Calculated properties

| formula | space group | case | functional | remark | result | measured |
|---|---|---|---|---|---|---|
| BaSr$_3$S$_4$ | P4/mmm, no. 123 | - | SevenNet-l3i5 (machine-learned potential) | - | formation energy -2.1 eV per atom | - |
| MoFe4Au | F-43m | -2% biaxial strain in the (001) plane | MACE-MPA-0 (machine-learned potential) | - | energy relative to the unstrained cell 10.21 meV/atom; mean in-plane stress, positive in tension -6.652 GPa | - |
| CClN | I4mm | at 4.5 GPa | vdW-DF3-opt1 | - | mean electron effective mass 1.07 electron masses | - |
| tungsten disulphide | P$\bar{6}$m2, no. 187 | at 3 GPa | HSE06+D3 | - | change in volume -5.758 % | - |
| HfMnGaC | P$\bar{6}$m2, no. 187 | - | r²SCAN | - | computed band gap 0.0 eV | - |
| Na$_2$FeRuSe$_6$ | R$\bar{3}$, no. 148 | - | r²SCAN | - | density of states within about 0.2 eV of the Fermi level 0.639 states/eV per atom; spin polarisation near the Fermi level 6.91 %; largest spin moment on one atom 2.899 μB | - |
| Ba$_3$AlO$_4$F | I4/mcm, no. 140 | - | r²SCAN | - | computed band gap 4.5 eV | - |
| Sc8TeSe3 | I4mm | - | r²SCAN | - | volume 23 Å³ per atom | - |
| BaCu$_2$GeS$_4$ | I$\bar{4}$2m, no. 121 | - | HSE | - | density 4.451 g/cm³; mean distance to the nearest neighbour 2.379 Å; lattice constant a 6.399 Å; lattice constant c 8.479 Å; mean distance from the Ba site to its 4 nearest neighbours 3.078 Å | BaCu2GeS4 (trigonal): density 4.32 g/cm³ (experimental density) |
| BaLa2SnO6 | P4/mmm | - | r²SCAN+rVV10 | doubtful: it includes the strain energy of another functional's geometry | formation energy -2.2 eV per atom | - |
| Pd$_6$NiAg | P4/mmm, no. 123 | +0.5% uniaxial strain along [001] | MACE-MPA-0 (machine-learned potential) | - | energy relative to the unstrained cell 0.084 meV/atom; uniaxial stress, positive in tension 0.357 GPa | - |
| Ba$_2$ScTaO$_6$ | Pmm2, no. 25 | - | GGA-PBEsol | doubtful | mean electron effective mass 0.48 electron masses | - |
| Ni$_3$Ir$_4$ | I4/mmm, no. 139 | - | MACE-MPA-0 (machine-learned potential) | - | volume 13 Å³ per atom | - |
| orthorhombic iodine | - | - | evGW0@PBEsol | - | computed band gap 1.6 eV | band gap 1.3 eV |
| K$_2$AgAuO$_2$ | C2/m, no. 12 | - | r²SCAN | - | density 4.432 g/cm³; mean distance to the nearest neighbour 2.235 Å; lattice constant a 10.96 Å; lattice constant b 5.067 Å; lattice constant c 5.748 Å; β of the conventional cell 103.1 ° | - |
| VMnFeGa | P4$_2$22, no. 93 | - | GGA-PBEsol | - | energy relative to the F-43m order -11.81 meV/atom; Poisson's ratio (Hill average) 0.282; longitudinal speed of sound in a polycrystal 6.847 km/s; transverse speed of sound in a polycrystal 3.773 km/s; elastic Debye temperature 554.9 K | - |
| AgAl4 | R-3m | - | LDA | - | density of states within about 0.2 eV of the Fermi level 0.327 states/eV per atom | - |
| Y$_6$As$_2$SbBi$_3$ | C2/m, no. 12 | -1.5% uniaxial strain along [100] | MS1 | - | computed band gap 0.0 eV | - |
| AgCo$_4$ | I4/m, no. 87 | +3% biaxial strain in the (001) plane | BLYP | - | net magnetic moment 1.3 μB per atom | - |
| YPd$_2$Mg$_3$ | P6/mmm, no. 191 | - | r²SCAN | - | density of states within about 0.2 eV of the Fermi level 0.544 states/eV per atom | - |
| ZrZn2 | Fd-3m | on the lattice of ZrCo2 | r²SCAN | - | mean distance to the nearest neighbour 2.557 Å; mean distance from the Zn site to its 6 nearest neighbours 2.418 Å | - |
| Zn$_2$Si | Fm$\bar{3}$m, no. 225 | - | TM | - | volume 16 Å³ per atom | - |
| Pt$_4$AgPdSi$_2$ | Cm, no. 8 | - | HSE | - | volume 15 Å³ per atom | - |
| RuAuP | F$\bar{4}$3m, no. 216 | - | LDA | - | density of states within about 0.2 eV of the Fermi level 0.546 states/eV per atom; mean Fermi velocity 4.665 10⁵ m/s | - |
| C$_6$Cl$_4$F$_8$N$_2$O$_6$ | P$\bar{1}$, no. 2 | - | r²SCAN | doubtful | hole mass (harmonic mean over directions) 2.658 m_e | - |
| Sc$_5$GaP$_6$ | P4/mmm, no. 123 | - | GGA-PBEsol | - | volume 18 Å³ per atom | - |
| MgCoIrSn | F-43m | on the lattice of MgRuIrSn | rSCAN | - | net magnetic moment 0.3 μB per atom | - |
| LaIr$_2$Zn$_2$ | I4/mmm, no. 139 | - | LDA | - | density of states within about 0.2 eV of the Fermi level 0.528 states/eV per atom | - |
| Ti$_2$Ni$_3$Si$_4$ | P$\bar{3}$m1, no. 164 | - | GGA-PBEsol | - | formation energy -0.5 eV per atom | - |
| HfTiCo2B6 | No. 12 | at 5 GPa | HSE | - | computed band gap 0.0 eV | - |
| Fe$_4$Cu$_3$Pt$_2$ | Imm2, no. 44 | - | HSE | - | formation energy -0.2 eV per atom | - |
| RuCo$_4$Ni$_3$ | Pmm2, no. 25 | - | GGA-PBEsol | - | density of states within about 0.2 eV of the Fermi level 1.253 states/eV per atom; spin polarisation near the Fermi level -33.79 %; shear modulus (Hill average) 128.2 GPa; Young's modulus (Hill average) 327.5 GPa; largest spin moment on one atom 1.743 μB; Poisson's ratio (Hill average) 0.277 | - |